crystal  space group  system  theory  bulk modulus B [GPa]
IrIn4  Im-3m  on the lattice of FeIn4  HSEsol  137